When PInO3 (#36) is calculated with r2SCAN+D3(BJ)-ATM, the Γ-point frequency of the computational cell's topmost phonon branch is 1065 1/cm.
When AgTlGeSe4 (#82) is calculated with r2SCAN (remark: without LO-TO splitting), the highest Γ-point phonon frequency is 269 1/cm.
We ran PBEsol on TiCoAl2 (P4/mmm) and found that its formation enthalpy is -0.50 eV/atom.
We ran r2SCAN on YRuAl2 (Cmcm) (on the lattice of YCoAl2) and found that its lowest optical phonon frequency at Γ (imaginary shown as negative) is 78.40 1/cm.
When Ba2GeO4 (#139) (uniaxial [001] strain of -1%) is calculated with HISS (remark: without LO-TO splitting), the highest Γ-point phonon frequency is 586 1/cm.
When Rh2Al2Sn (P-3m1) is calculated with r2SCAN, the near-Fermi-level density of states (DOS, window half-width ≈ 0.2 eV) is 0.396 states/eV per atom.
We ran optPBE-vdW on CoAlSb (cobalt aluminum antimonide) (#216) and found that its cell volume per atom is 17.3 Å³/atom.
We ran GFN1-xTB (tight binding) on GaAl2BAs4 (#160) and found that its Hill shear modulus is 29.69 GPa, its Hill Young's modulus E_H is 79.21 GPa, its elastic stiffness c11 is 120.7 GPa, its elastic stiffness c12 is 62.88 GPa, its elastic stiffness c13 is 48.77 GPa and its elastic stiffness c33 is 155.0 GPa.
We ran TM on Ca2HgNSb (#123) and found that its cell volume per atom is 21.6 Å³/atom.
When Sr4Bi2O (strontium bismuth oxide) (#107) is calculated with HSE06 (remark: doubtful: it includes the strain energy of another functional's geometry), the formation enthalpy is -1.60 eV/atom.
We ran B3PW91 on the Li-Ti-Ir-Sn compound LiTiIrSn (#216) (fixed LiHfIrSn cell) and found that its calculated direct band gap is 2.462 eV.
When FeAs2 (Pnnm) is calculated with SevenNet-0 (machine-learned potential), the lowest optical phonon frequency at Γ (imaginary shown as negative) is 87.61 1/cm.
When Mg2CdZnTe4 (magnesium cadmium zinc telluride) (#156) is calculated with PET-OMat-S (machine-learned potential), the cell volume per atom is 33.8 Å³/atom.
When SrCo2P2 (strontium cobalt phosphide) (#154) is calculated with PBEsol, the lowest optical phonon frequency at Γ (imaginary shown as negative) is 117.5 1/cm.
We ran PET-OMat-S (machine-learned potential) on Ni3S (nickel sulfide) (#63) ((001)-plane biaxial strain: +4.5%) and found that its cell volume per atom is 11.9 Å³/atom.
When HgZn4Se2Te3 (#160) (ε = +2.4% along [11-20], all other strain components zero) is calculated with HSE06, the calculated E_g is 0.59 eV.
When MgHg5Se4Te2 (#156) ((0001)-plane biaxial strain: +1%) is calculated with r2SCAN, the out-of-plane strain normal to (0001) is -0.830 %.
When SrBi2Ga2O7 (R32) is calculated with HSE06, the calculated direct band gap is 4.582 eV.
When Rh3NiGa2 (P-3m1) is calculated with PBEsol, the elastic stiffness c33 is 362.3 GPa, the elastic stiffness c44 is 67.71 GPa, the maximum local spin moment is 0.469 Bohr magnetons, the Hill-averaged Poisson ratio is 0.353, the longitudinal sound velocity v_l (polycrystalline) is 5.415 km/s and the transverse acoustic velocity v_T in polycrystalline form is 2.578 km/s.
When BeSe (beryllium selenide) (#164) (fixed BeS cell) is calculated with HSE06+BSE, the lowest direct exciton binding energy is 0.351 eV and the index of refraction n at a wavelength of 589 nm accounting for electron-hole attraction is 2.635.
When In2SnSTe2 (#156) is calculated with SG4, the near-Fermi-level density of states (DOS, window half-width ≈ 0.2 eV) is 0.438 states/eV per atom.
We ran BEEF-vdW on Ba2AuAs (barium gold arsenide) (#166) and found that its transverse acoustic velocity v_T in polycrystalline form is 1.493 km/s and its Θ_D (elastic) is 144.5 K.
We ran MACE-MPA-0 (machine-learned potential) on LaPtSb (I41md) and found that its formation enthalpy is -1.16 eV/atom.
When the Mn-Fe-Ni compound Mn2FeNi (#25) (pressure: 4 GPa) is calculated with OFR2, the cell volume per atom is 10.0 Å³/atom.